crystal, symmetry, system, method, remark, result
ordered Ta0.5Nb0.5Sb2, P2/m, 1/1 superlattice, PET-OMAD-S (machine-learned potential), -, isotropic shear modulus μ (Hill approximation) 68.30 GPa; E_Hill 168.2 GPa; ν (Hill average) 0.232; aggregate compressional wave velocity VP 4.537 km s⁻¹; transverse acoustic velocity vT in polycrystalline form 2.681 km s⁻¹; Debye temperature from elastic wave velocities 314.8 K
Cd2Hg2S3Se, Amm2, 1/1 superlattice, PBE, -, E_form -0.38 eV atom⁻¹
Ti-Al-W compound TiAlW4, Cmmm, 1/1 superlattice, PBE, -, atomic volume 16.1 Å3/atom
Ga3AlP2SbAs, Cm, 1 + 1 superlattice, PW91, doubtful: it includes the strain energy of another functional's geometry, E_form -0.33 eV atom⁻¹
ordered AlSe0.5S0.5, -, "free-standing 2D crystal, bilayer, 0° twist, Se atop Al", PBE+D3(BJ), doubtful, ionization energy 5.87 eV
platinum telluride (PtTe), -, "free-standing 2D crystal, bilayer, 0° twist, Te atop Pt", LDA, -, calculated electronic band gap 0.00 eV
ordered AlAs0.5P0.5, Pmmn, 2/2 superlattice, PBE, -, N(E) within ~0.4 eV of EF 0.321 states/eV per atom
SbGaSe2S, -, "free-standing 2D crystal, 2L, θ = 180°, Se atop Sb", HSEsol, doubtful: it includes the strain energy of another functional's geometry, interlayer binding energy of the bilayer 0.055 J m⁻²